pristine W(110), reaction [C2H3O2]* + MoCl5 → Cl* + [C2H3O2]MoCl4* at a full inhibitor layer of acetic acid (bound by AcOH → C2H3O2* + ½ H2; 7.4 per nm²), 1.48 nm² surface unit cell, gas-phase pressure of 10 Pa
functional: transition-state theory on optB88-vdW//r2SCAN+rVV10
remark: not checked against measurements; each molecule is taken to wait as the bound ion; with estimated vibrations
log10 of the backward rate constant (s⁻¹) at 400 °C: -0.6

bare Ru(0001), reaction Ru(PhEt)(Et-chd) → Ru(PhEt)* + Et-chd* (Ru(PhEt)(Et-chd) = (1-ethyl-1,4-cyclohexadiene)(ethylbenzene)ruthenium), 1.01 nm² cell, gas at 10 Pa
functional: transition-state theory on rev-vdW-DF2//r2SCAN+rVV10
remark: this method missed its lab check on sticking probabilities; a higher saddle may lie on the way
log10 of the backward rate constant (s⁻¹) at 250 °C: -9.7
base-10 logarithm of the reactive sticking coefficient, 250 °C: 0.0

bare TiN(100), reaction [CH3O]* + Ru(PhEt)(Et-chd) → [CH3O]Ru(PhEt)* + Et-chd (Ru(PhEt)(Et-chd) = (1-ethyl-1,4-cyclohexadiene)(ethylbenzene)ruthenium) at a full inhibitor layer of trimethoxy(propyl)silane (bound by Si(nPr)(OMe)3 → SiC5H13O2* + CH3O*; 1.7 per nm²), 1.78 nm² cell, gas at 10 Pa
functional: transition-state theory on rev-vdW-DF2//r2SCAN+rVV10
remark: not checked against measurements; a spectator ligand has slipped on or left its metal; from a constrained structure, not a true saddle; with estimated vibrations
log10 of the backward rate constant (s⁻¹) at 250 °C: -4.4
base-10 logarithm of the reactive sticking coefficient, 250 °C: -24.8

amorphous HfO₂ with 6.7×10¹⁴ OH/cm², reaction [C6H6N]* + Hf(MeCp)2Me2 → Me* + [C6H6N]Hf(MeCp)2Me (Hf(MeCp)2Me2 = dimethylbis(methylcyclopentadienyl)hafnium) at a full inhibitor layer of aniline (bound by aniline + OH* → C6H6N* + H2O; 4.2 per nm²), 1.19 nm² surface unit cell, gas-phase pressure of 10 Pa
functional: transition-state theory on ωB97M-V//r2SCAN+rVV10
remark: not checked against measurements; a higher saddle may lie on the way; from a constrained structure, not a true saddle; one patch of a glass that a learned potential made; with estimated vibrations
log10 of the backward rate constant (s⁻¹) at 250 °C: -7.5
base-10 logarithm of the reactive sticking coefficient, 250 °C: -19.9